Simulation summary

1. 4H-Ag in P63/mmc, (0001) surface, 4.7 Å film: PBEsol D(E) averaged from about 0.2 eV below to about 0.2 eV above E_F 0.294 states/eV per atom
2. dolomite-type MgB2SnO6, Si on the B site, 25% Si: r2SCAN (remark: doubtful) net spin magnetization integrated over the cell 0.438 Bohr magnetons, highest spin magnetic moment among all atomic sites 0.178 Bohr magnetons
3. AgInSTe in R3m, neutral antisite Ag on the S sublattice, 28-atom cell: PBE+D3 D(E) averaged from about 0.4 eV below to about 0.4 eV above E_F 0.366 states/eV per atom
4. lithium iodide, (001) surface slab, about 15 Å thick, with Ag for the outermost Li: HSE06@PBE computed direct band gap 3.535 eV
5. NbVC in P2_1/m, (010)-oriented surface, 6.0 Å film: PBEsol γ_surf 3.37 J m-2
6. insoluble anhydrite (calcium sulfate), (100)-oriented surface, 3.5 Å film: PBE0@PBE computed bandgap energy 7.60 eV
7. Li4BaP2 in I4_1/amd, neutral Ba vacancy defect, 28-atom cell: PBE net spin magnetization integrated over the cell 2 Bohr magnetons, highest spin magnetic moment among all atomic sites 0.347 Bohr magnetons
8. Mg2Sn3O8 in C2/m, (100)-oriented surface, 4.9 Å film: PBEsol VBM depth below vacuum 6.06 eV
9. titanium dioxide in Pnma, (001)-oriented surface, 18.0 Å film: PBE electron affinity (EA) 3.91 eV [observed: TiO2 (rutile, P42/mnm): electron affinity = 4 eV (single crystal, derived from Au barrier height, assuming effective mass 9 m0, Au Schottky barrier)]
10. FeGe2TaO6 in Fm-3m: PBEsol net spin moment 0.10 μB/atom
11. cubic BaF2 in Fm-3m, neutral Li interstitial, 24-atom cell: WC net spin magnetization integrated over the cell 1 Bohr magnetons, highest spin magnetic moment among all atomic sites 0.031 Bohr magnetons
12. Zn3S2Se in P3m1, As on the S site (site 2 of 2), 1 in 8: HSE03 (remark: doubtful) net spin magnetization integrated over the cell 0.000 Bohr magnetons, highest spin magnetic moment among all atomic sites 0.000 Bohr magnetons